[DFT-r2SCAN] AgLa₂Si₃ (Fmmm, no. 69): principal EFG component Vzz at the Ag site = 7.60 ×10²¹ V/m², quadrupole asymmetry parameter for silver = 0.09
[DFT-r2SCAN] B₂GaRh₅Ti₂ (P4/mbm, no. 127): formation energy from the elements = -0.79 eV/atom
[DFT-r2SCAN] Ge₂IrPd₃ (Ibam, no. 72): absorption cross section per unit volume of a small sphere in water from 400 to 700 nm = 12 μm²/μm³, absorption cross section per unit volume of a small sphere in water from 700 to 1350 nm = 5.0 μm²/μm³
[DFT-r2SCAN] WMnPd6 (P4/mmm): average Bader volume of W = 13.8 Å3, average Bader volume of Mn = 11.3 Å3, average Bader volume of Pd = 15.7 Å3